Task: estimate the HSEsol result for AgLiK2Rb2As2 (P-1, #2).
Answer: calculated band gap Eg 1.58 eV

Q: What does r2SCAN+rVV10 give for a (110)-oriented surface of Co2VMg (P4/mmm, #123) (4.0 Å thick film) (remark: doubtful)?
A: The density of states within about 0.2 eV of the Fermi energy is 0.624 states/eV per atom, the spin polarisation in the vicinity of the Fermi level is 9.82 % and the largest single-site spin moment (m_max) is 1.439 μ_B.

Q: What does PBEsol give for a titanium-on-niobium substitution (next to 1 As and 5 P) in Nb2AsP (Pc, #7) (1 of 16 replaced) (remark: doubtful)?
A: The calculated energy gap between occupied and unoccupied states is 0.000 eV.

Q: What does r2SCAN+D4 give for a (110)-oriented surface of GaCa5 (P4/mmm, #123) (10.6 Å thick film) (remark: doubtful: it includes the strain energy of another functional's geometry)?
A: The surface energy per unit area is 0.56 J/m^2.

Task: estimate the HSE06 result for a (100)-oriented surface of Cu2CsCl2I (P21/m, #11) (21.2 Å thick film).
Answer: average nearest-neighbor distance 2.593 Å, distance between the top and bottom atomic planes of the slab 20.07 Å and shortest interatomic contact 2.317 Å

Q: What does PET-MAD-S 1.6 (machine-learned potential) give for Ru4TaTi3 (P4/mmm, #123) (remark: without LO-TO splitting)?
A: The highest phonon wavenumber at q = 0 (without LO–TO splitting) is 329 cm⁻¹.

Q: What does LDA give for In5Ag (Cmmm, #65)?
A: The density of states within about 0.2 eV of the Fermi energy is 0.437 states/eV per atom.

Q: What does PBEsol give for Sc substituting for Hf in HfTiCu3 (P4/nmm) (1 in 8)?
A: The substitution energy E_sub is -0.33 eV.

Task: estimate the r2SCAN result for an iridium-on-indium substitution in rock salt indium(III) phosphide (Fm-3m, #225) (Ir doping level: 25%).
Answer: density of states within about 0.4 eV of the Fermi energy 0.349 states/eV per atom

Q: What does HSE06 give for a (10-10)-oriented surface of In4Ag2PdBa (R-3m, #166) (6.7 Å thick film)?
A: The density of states within about 0.2 eV of the Fermi energy is 0.335 states/eV per atom.

Q: What does r2SCAN give for SnCd7S2Se6 (P1, #1)?
A: The calculated energy gap between occupied and unoccupied states is 0.000 eV.

Q: What does HSE06 give for K3NaAg2SbBi (Pm)?
A: The calculated band gap Eg is 1.27 eV.

Task: estimate the EAM (force field) result for Co3NiCu2 (P-6m2).
Answer: C44 52.95 GPa, νH 0.310, longitudinal acoustic velocity (polycrystalline average) 5.140 km/s, transverse wave speed cT in a polycrystalline solid 2.700 km/s and elastic Debye temperature θD 399.8 K

Q: What does LDA give for a neutral silver-on-sodium antisite (site 2 of 2) in PbAgNa2Cl6 (R3, #146) (30-atom supercell, referenced to the pure elements) (remark: doubtful: it includes the strain energy of another functional's geometry)?
A: The E_f is 3.06 eV.

Q: What does r2SCAN give for a neutral tantalum monovacancy (next to 7 Al, 5 Ni and 2 Ta) in Al6Ni3NbTa2 (Cm, #8) (supercell size: 36 atoms)?
A: The mean outward relaxation of the nearest neighbours around the defect is -0.040 Å and the displacement d_max of the most displaced host atom is 0.249 Å.

Q: What does PBEsol give for a (100)-oriented surface of Ir4Fe3Cr (I4/mmm, #139) (7.5 Å thick film) (remark: doubtful)?
A: The average nearest-neighbor distance is 2.511 Å, the distance between the top and bottom atomic planes of the slab is 5.521 Å and the shortest interatomic contact is 2.487 Å.